Calculated properties

Compound & Symmetry & System & Theory & Remark & Result \\
\hline
4H-carborundum & P6₃mc, No. 186 & Si-on-C antisite defect next to vanadium on the Si site, 4H polytype, charge +2, Cs symmetry, local vibrational mode: the 5th highest of 5, mostly of atoms other than the defect's Si, in a phonon gap & r2SCAN & its lab check passed, but had no case like this & ν_harm 675 cm⁻¹ \\
gas-phase reaction SiH3(SH) → SiH2 + H2S & - & - & transition-state theory on ωB97M-V//PBE0-D3(BJ) & not checked against measurements; the saddle lies below the separated products & log10 k∞ (s⁻¹) at 200 °C -15.6; log10 k∞ (s⁻¹) at 300 °C -10.4; log10 k∞ (s⁻¹) at 400 °C -6.8 \\
Ti2ReB2 & P4/mbm & r2SCAN structure & r2SCAN with spin–orbit coupling + Boltzmann transport with a constant mean free path & not checked against measurements & transverse ordinary magnetoresistance Δρ/ρ_0 (three-axis mean, B × mean free path = 100 T·nm) 1.2 %; transverse ordinary magnetoresistance Δρ/ρ_0 (three-axis mean, B × mean free path = 1000 T·nm) 37 %; three-axis-averaged longitudinal orbital magnetoresistance at Bλ = 100 T·nm 0.38 %; three-axis-averaged longitudinal orbital magnetoresistance at Bλ = 1000 T·nm 4.6 % \\
elemental rhodium & Fm3̄m, No. 225 & free-standing [110] nanowire (d = 0.63 nm), 6 atoms per unit cell & RPBE on rescaled r2SCAN geometries & functionals differ widely on its moments & largest local magnetic moment on any atom 0.62 μB; minimum local magnetic moment (negative if antiparallel to the largest) -0.62 μB; net total of the atom-resolved magnetic moments (6-atom cell) 0.00 μB \\
iridium & Fm3̄m, No. 225 & (111)[112̄] shear loading, all other σ_ij = 0 & r2SCAN & - & τ_true at shear strain γ = 1.4% 2.94 GPa; τ_true at shear strain γ = 3.5% 7.19 GPa; τ_true at shear strain γ = 7% 13.4 GPa; τ_true at shear strain γ = 10.5% 18.0 GPa \\
gaseous FeH2(CO)4⁺ & - & quartet, rearranged, cation of: tetracarbonyldihydridoiron & r2SCAN-D4//ωB97X-D3(BJ) & a ground state's spin is unsure & electronic energy of the doublet relative to the quartet -0.39 eV \\
unsupported (011̄2) slab of corundum-type α-Al₂O₃ (space group R3̄c) containing 8 cation layers & - & indexed with a = 4.8 Å, b = 4.8 Å, c = 13.0 Å, clean slab biaxially strained by +2% & r2SCAN+rVV10 & not checked against measurements & γ_surf (mean of both faces, relative to the equally strained crystal) 2.13 J/m²; energy relative to the bulk α (corundum, R-3c) phase without strain 446.1 meV per cation; energy of the equally strained crystal that it was cut from relative to the bulk α (corundum, R-3c) phase without strain 25.0 meV per cation; abs. face-to-face vacuum-level offset 0.00 eV \\
alpha-quartz silicon(IV) oxide & P3₂21, No. 154 & As on the Si site next to a H interstitial defect, charge 0, C1 symmetry, local vibrational mode: the highest of 4, mainly a stretch of O-H & r2SCAN & - & deuterium isotopic shift Δν in the harmonic approximation (D substituted for the defect H) -971.5 cm⁻¹; ν(H)/ν(D) (harmonic, H → D at the defect) 1.372; harmonic isotopic shift on replacing ¹⁶O with ¹⁸O at a site 0.97 Å from the defect's H -11.9 cm⁻¹ \\
monoclinic hafnium(IV) oxide & - & H interstitial defect next to a N interstitial defect, charge +2, C1 symmetry, local vibrational mode: the 2nd highest of 4, a bend or wag of H across its bond to N & PBEsol at r2SCAN's lattice & the structure may be metastable in r2SCAN & ν_harm 1304 cm⁻¹ \\
dipolar dissociation (DD) channel e⁻ + InH₃(C₂H₄) → H⁻ + [InH₂(C₂H₄)]⁺ + e⁻ (gas phase) & - & - & B2GP-PLYP-D3(BJ)//ωB97X-D3(BJ) & not checked against measurements & minimum energy thermochemically required for the reaction at 0 K 8.47 eV \\
a-InGaZnO (In:Ga:Zn = 1:1:4) & - & In atom (bonded to 5 O; 2.66 Å from the defect) at an O vacancy holding two H (charge +2; as one H on metal and a hydroxyl; the missing O was bonded to 1 In and 3 Zn; nearest metals Zn at 1.9 Å, Zn at 2.0 Å, Zn at 2.4 Å, In at 2.6 Å and Ga at 3.1 Å) & r2SCAN & not checked against measurements; a learned potential made the glass; without the cell's charged background, about 0.2 eV higher per unit of positive charge; with the core hole its sign may differ & In 1s binding energy shift without final-state effects, relative to the In average in the defect-free film -0.02 eV; initial-state In 1s core-level binding energy shift relative to the same atom in the defect-free structure 0.21 eV \\
antipolar orthorhombic HfO₂ (space group Pbca) in which aluminum and silicon substitute for 6.25% and 3.12% of the cations, respectively, and 1.56% of the oxygen sites are left empty to compensate & - & σ = 0, single SQS configuration, Hf₂₉Al₂SiO₆₃ & r2SCAN+rVV10 & not checked against measurements & relative energy with respect to the ferroelectric Pca2_1 phase 4.8 meV per formula unit \\